Computed values

- Mg(ClO3)2·2H2O (space group P21/c), electrons: r2SCAN with spin–orbit coupling Seebeck coefficient S at T = 300 K and doping concentration 1e+18 cm⁻³ -671 μV/K, Seebeck coefficient S at T = 300 K and doping concentration 1e+19 cm⁻³ -473 μV/K, Seebeck coefficient S at T = 300 K and doping concentration 1e+20 cm⁻³ -278 μV/K, Seebeck coefficient S at T = 300 K and doping concentration 1e+21 cm⁻³ -112 μV/K
- Ba$_{5}$Zn$_{2}$(BO$_{3}$)$_{4}$F$_{2}$ (space group #15), electrons in the conduction band: HSE06 with spin–orbit coupling Seebeck coefficient S at T = 300 K and doping concentration 1e+18 cm⁻³ -419 μV/K, Seebeck coefficient S at T = 300 K and doping concentration 1e+19 cm⁻³ -227 μV/K, Seebeck coefficient S at T = 300 K and doping concentration 1e+20 cm⁻³ -76 μV/K
- HoHO (space group F-43m), electrons: HSE06 Seebeck coefficient S at T = 300 K and doping concentration 1e+18 cm⁻³ -592 μV/K, Seebeck coefficient S at T = 300 K and doping concentration 1e+19 cm⁻³ -395 μV/K, Seebeck coefficient S at T = 300 K and doping concentration 1e+20 cm⁻³ -205 μV/K, Seebeck coefficient S at T = 300 K and doping concentration 1e+21 cm⁻³ -65 μV/K
- Nb$_{3}$S$_{5}$ (space group #1), mobile holes (h⁺): HSE06 with spin–orbit coupling Seebeck coefficient S at T = 300 K and doping concentration 1e+18 cm⁻³ 12 μV/K, Seebeck coefficient S at T = 300 K and doping concentration 1e+19 cm⁻³ 29 μV/K, Seebeck coefficient S at T = 300 K and doping concentration 1e+20 cm⁻³ 79 μV/K, Seebeck coefficient S at T = 300 K and doping concentration 1e+21 cm⁻³ 23 μV/K